Computed values

Compound & Symmetry & Case & Functional & V/N [A^3/atom] \\
\hline
Pb3HgTe4 & P1 & ordered P1 structure with 46% unlike-atom pairs & DFT (PBEsol) & 32.7 \\
Pt12CuNi2 & I4/m & - & SevenNet-0 (machine-learned potential) & 14.9 \\
CaBi2TiO6 & R3 & at a pressure of 8 GPa & PET-OMat-S+D3(BJ) (machine-learned potential) & 13.0 \\
Ga4Al3PAs6 & R3m & - & GFN1-xTB (tight binding) & 22.8 \\
Nb5Cd & Cmmm & - & optB88-vdW & 18.6 \\
Pt5FeZn4 & P4/mmm & - & DFT (PBEsol) & 13.9 \\
H5NCl2 & Imm2 & - & DFT-LDA & 12.5 \\
Rb5RhTeO2 & P4/mmm & - & DFT-LDA & 31.0 \\